Computed values

We ran r²SCAN+rVV10 on the reaction Si-H + NH3 → Si-NH2 + H2 of one molecule with one Si-H bond in a-SiN:H with 20 at.% H (Si₄₄N₆₂H₂₆ model) (one 1.48 Å bond selected for low TS energy, d(Si–H) = 1.48 Å and d(Si–N) = 1.72, 1.73, 1.75 Å at the attacked Si, leaving H bonded to 1 Si) (remark: this method missed its lab check on reaction energies; the glass is a bond-switching model) and found that its energy of reaction (referenced to the free gas and pristine glass, with the byproduct desorbed to the gas phase, negative when favorable) is -0.77 eV.

We ran rev-vdW-DF2 on r²SCAN+rVV10 geometries on single Zr atom on freestanding graphene with a V3 defect (remark: not checked against measurements; leaving the opening costs more) and found that its Eb for penetration through the sheet, from the landing site is 0.07 eV.

When interstitial F in alpha-Al2O3 in R-3c (charge -1, no free-carrier scattering, averaged over directions) is calculated with HSE06 (partly with r²SCAN force constants) + T-matrix and Boltzmann transport (remark: the same calculation in r2SCAN missed its lab check on dopants that give free carriers; the defect's scattering is probably a little low), the lattice thermal conductivity at 300 K for a defect concentration of 1 × 10¹⁷ cm⁻³ is 37.3 W m⁻¹ K⁻¹, the κph (T = 300 K, n_def = 1 × 10¹⁸ cm⁻³) is 37.2 W m⁻¹ K⁻¹, the phonon thermal conductivity at 300 K and a defect density of 1 × 10¹⁹ cm⁻³ is 36.5 W m⁻¹ K⁻¹, the lattice heat conductivity for 1 × 10²⁰ defects per cubic centimetre at 300 K is 31.3 W m⁻¹ K⁻¹ and the lattice thermal conductivity (LTC) with 1 × 10^21 defects/cm^3 at T = 300 K is 18.8 W m⁻¹ K⁻¹.

When a H–N defect pair (Hᵢ–Nᵢ) in m-hafnium oxide (total spin moment of 1 μB in the -1 charge state and 0 μB in the -2 charge state, with a metastable structure in the -2 charge state) is calculated with HISS (remark: one charge is never the lowest (negative U); the same atoms are lower as another defect; the host also self-traps holes; from an extrapolated curve; such barriers missed their lab check, and real ones can be far lower), the classical hole trapping barrier from configuration-coordinate potential energy curves, defect charge -2 before capture is 0.62 eV.

We ran binary-encounter-Bethe (BEB) theory on Hartree-Fock orbitals with an ωB97M-V threshold on gaseous NbO2(OH) (name: hydroxodioxoniobium) (remark: not checked against measurements; Hartree-Fock's electronic state may differ from DFT's) and found that its Maxwell-averaged electron ionisation rate coefficient ⟨σv⟩ at Te = 2 eV is 1e-16 m³/s, its Maxwell-averaged electron ionisation rate coefficient ⟨σv⟩ at Te = 3 eV is 1e-15 m³/s, its Maxwell-averaged electron ionisation rate coefficient ⟨σv⟩ at Te = 5 eV is 8.2e-15 m³/s and its Maxwell-averaged electron ionisation rate coefficient ⟨σv⟩ at Te = 10 eV is 4.9e-14 m³/s.

When the reaction O-[C3H9Si]* + Ru(acac)2(CO)2 → O-Ru(acac)(CO)2* + [C3H9Si]acac (Ru(acac)2(CO)2 = bis(acetylacetonato)dicarbonylruthenium) at a full inhibitor layer of (dimethylamino)trimethylsilane (bound by SiMe3(NMe2) + H* → SiC3H9* + C2H7N; 2.8 per nm²), less one molecule per cell, on amorphous SiO2 with 4.1 OH per nm² (1.45 nm² cell, gas at 10 Pa) is calculated with transition-state theory on HSE06-D3(BJ)//r²SCAN+rVV10 (remark: not checked against measurements; a higher saddle may lie on the way; crowded by its periodic images; one patch of a glass that a learned potential made; the slab has a lower form; with estimated vibrations), the log10 of the rate constant from the adsorbed state in s⁻¹ at 250 °C is -19.5.

We ran HSE06 on r²SCAN geometries on slip along [10-1] on the (101) plane of SnO₂ (tin dioxide) in P4₂/mnm, no. 136 (interplanar spacing 1.03 Å at the slip plane) (remark: not checked against measurements) and found that its unstable SFE with both in-plane and out-of-plane relaxation is 3206 mJ/m².

When gaseous MoCl3(NEtMe) (name: trichloro(ethylmethylamido)molybdenum) is calculated with ωB97M-V without VV10//ωB97X-D3(BJ), the total dipole moment is 5.65 D.

When the P self-interstitial in zinc-blende indium phosphide in F-43m, no. 216 (charge +2, spin 1/2, about C3v symmetry, nucleus: In with 4 P at 2.55 to 2.57 Å, 5.76 Å from the atom with the most spin) is calculated with HSE06 (remark: this charge is never the stable one; the isotropic part lacks core polarization), the ¹¹⁵In isotropic hyperfine constant is 30.1 MHz and the axial hyperfine parameter b for indium-115 (with A∥ = a + 2b) is 5.92 MHz.

When the surface reaction BH₂Br_ads → BHBr_ads + H_ads on single-crystal Mo(321) is calculated with harmonic transition-state theory on r²SCAN+rVV10//rev-vdW-DF2 (remark: the same calculation in rev-vdW-DF2 missed its lab check on barriers), the base-10 logarithm of the forward reaction rate constant in s⁻¹ at 200 °C is 7.6, the base-10 logarithm of the forward reaction rate constant in s⁻¹ at 300 °C is 8.6, the base-10 logarithm of the forward reaction rate constant in s⁻¹ at 400 °C is 9.3, the log10 of the reverse rate constant in s⁻¹ at 300 °C, per site at unit coverages is 7.7 and the log10 of the reactive sticking probability at 300 °C is 0.0.

We ran DD-r²SCAN on a substitutional Ta impurity in diamond cubic silicon (spin state with total moment 1 μB for defect charge 0 and 2 μB for defect charge -1) and found that its (0/-1) defect level above the top of the valence band is 0.72 eV and its (0/-1) defect level below the bottom of the conduction band is 0.42 eV. In the lab, Si (Fd-3m) shows a defect level below the conduction band of 0.22 eV (for Ta, acceptor).

We ran r2SCAN on an O atom (bonded to 2 In and 1 Ga; 3.83 Å from the defect) at an O vacancy holding one H (charge +1; as H on metal; the missing O was bonded to 1 In, 1 Ga and 1 Zn; nearest metals Zn at 1.8 Å, In at 2.2 Å, Ga at 2.7 Å, Zn at 3.3 Å and Zn at 3.7 Å) in amorphous InGaZnO_x (In/Ga/Zn molar ratio 1/3/2) (remark: not checked against measurements; a learned potential made the glass; without the cell's charged background, about 0.2 eV higher per unit of positive charge; with the core hole its sign may differ) and found that its initial-state O 1s core-level binding energy shift relative to the O average in the defect-free film is -0.13 eV and its defect-induced initial-state shift in the O 1s binding energy of the same atom is 0.13 eV.